DFT results

MgCoZn [Imma] by r²SCAN => electric field gradient (EFG) V$_{zz}$ at magnesium nuclei 0.86 ×10²¹ V/m², EFG asymmetry (Mg) 0.74, magnitude of e²qQ/h at the Mg site 4.14 MHz, highest Mg NQR frequency 1.14 MHz, electric field gradient (EFG) V$_{zz}$ at cobalt nuclei 2.16 ×10²¹ V/m², EFG asymmetry (Co) 0.73